First-principles data

| formula | space group | method | reflectance (450 nm) [%] | reflectance (550 nm) [%] | reflectance (633 nm) [%] | reflectance (650 nm) [%] |
|---|---|---|---|---|---|---|
| Mg3Sb | Pm-3m | DFT-r2SCAN | 62 | 48 | 71 | 73 |
| Ca2Sc3S6 | C2/m | DFT-r2SCAN | 21 | 17 | 14 | 13 |
| HfFe4Sn | F-43m | DFT-r2SCAN | 52 | 58 | 61 | 61 |
| ScTi3Rh4 | P4/mmm | DFT-r2SCAN | 47 | 43 | 48 | 50 |
| ScZnIn | P63mc | DFT-r2SCAN | 43 | 48 | 54 | 55 |
| Rh4CuZn5 | P4/mmm | DFT-r2SCAN | 56 | 54 | 55 | 55 |
| CrHfN2 | I41/amd | DFT-r2SCAN | 19 | 32 | 55 | 57 |
| Ca5Au2Ge2 | Cmce | DFT-r2SCAN | 48 | 36 | 38 | 38 |
| CaAu10Sn | Pmmm | DFT-r2SCAN | 51 | 56 | 65 | 67 |
| Sr2NiPdIn4 | Amm2 | DFT-r2SCAN | 52 | 51 | 49 | 50 |
| Ca8RhAu2 | C2/m | DFT-r2SCAN | 53 | 59 | 57 | 57 |
| YRuGa4 | P21/m | DFT-r2SCAN | 56 | 56 | 57 | 57 |
| Ag8ZnGa6 | R-3 | DFT-r2SCAN | 69 | 72 | 73 | 74 |
| Mg2BiN | R-3m | DFT-r2SCAN | 42 | 23 | 58 | 61 |
| CaCu6As2 | P4/mmm | DFT-r2SCAN | 41 | 54 | 54 | 54 |
| Pt6CuGa | Fm-3m | DFT-r2SCAN | 62 | 66 | 60 | 60 |